First-principles data

Q: What does r²SCAN give for a (11-20) surface slab of BaRhCu2 (about 8 Å thick, orientation given in the ordered crystal's axes, with palladium in place of the outermost copper)?
A: The electronic DOS in a window of about ±0.2 eV centered on the Fermi energy is 0.673 states/eV per atom.